DFT results

crystal  space group  theory  interband contribution to ε2 at 0.5 eV  interband contribution to ε2 at 0.75 eV  interband contribution to ε2 at 1 eV  interband contribution to ε2 at 1.25 eV  interband contribution to ε2 at 1.5 eV  interband contribution to ε2 at 2 eV
NpBeP  P63/mmc  r2SCAN  53  33  30  28  22  18